| formula | space group | case | theory | result |
|---|---|---|---|---|
| Cu₂MgTiO₄ | C2/m, monoclinic | temperature: 300 | Boltzmann equation in r2SCAN+U | orientation-averaged phonon thermal conductivity at room temperature from r²SCAN+U Boltzmann transport calculations 10.40 W m-1 K-1; lattice thermal conductivity along the least conductive direction at room temperature (BTE, r2SCAN+U) 6.86 W m-1 K-1; lattice thermal conductivity anisotropy κ_max/κ_min at room temperature (r2SCAN+U, BTE) 2.14; mean phonon Γ/ω at room temperature (r2SCAN+U BTE) 3.95 %; relative contribution of phonon coherences to the lattice thermal conductivity at room temperature (BTE, r2SCAN+U) 4.57 % |
| PtSnS4 | P2/m | temperature: 300 | Boltzmann equation in r2SCAN+rVV10 | average lattice thermal conductivity at room temperature (r2SCAN+rVV10) 26.2 W m-1 K-1; minimum over directions of the lattice thermal conductivity κl at room temperature from r2SCAN Boltzmann transport 2.06 W m-1 K-1; κph anisotropy ratio (max/min, 300 K, r2SCAN-BTE) 19.91; mean phonon Γ/ω at room temperature (r2SCAN BTE) 0.70 %; Wigner coherence term as a fraction of the total lattice thermal conductivity at room temperature (r2SCAN, Boltzmann transport) 0.00 % |
| Mg₁₉Zn₈N₁₈ | P31m, trigonal | - | r²SCAN | formation energy from the elements -0.7 eV atom⁻¹ |
| Hf₂Zr₂Os₂PdPtSb₄ | Pmm2, orthorhombic | - | r2SCAN with the gap of HSE06, with independent particles | k_film(365 nm) 2.73; index of refraction of the film at 365 nm 4.17 |